| Crystal | System | Theory | Remark | Intrinsic-atomic-orbital (IAO) charge of Si (ground state) [e] |
|---|---|---|---|---|
| nitrided SiO2 on Si(110) | Si atom (bonded to 2 O at 1.62 Å and 2 N at 1.74 to 1.77 Å; 2.1 Å into the amorphous SiO2 from the interface) in a stack | HSE06 | one small model of the interface | 1.64 |